Simulation summary

magnesium silicon nitride (MgSiN₂) (R3m) by GW (G0W0 from PBE) => theoretical band gap 2.99 eV; vs experimental value: MgSiN2 (Pna21): band gap 5.6 eV (X-ray emission and absorption)
TlMn₂V (Fm3̄m) by DFT-PBEsol (remark: doubtful) => energy of formation 0.35 eV/atom
SnWS₄ (P6̄m2) by rev-vdW-DF2 => volume 20.1 Å³/atom
Tl2Ba2CuO6 (I4/mmm), +3% biaxial strain in the (100) plane by SCAN => theoretical band gap 0.00 eV